In at the Σ11 (113)[1-10] symmetric tilt grain boundary in fcc Cu, one solute atom per 0.85 nm² | r2SCAN (remark: not checked against measurements) | free-surface segregation energy, ΔE$_{seg}$^FS, relative to substitutional solute in bulk Cu, for the lowest-energy site on either fracture surface (negative = segregation favored): -1.31 eV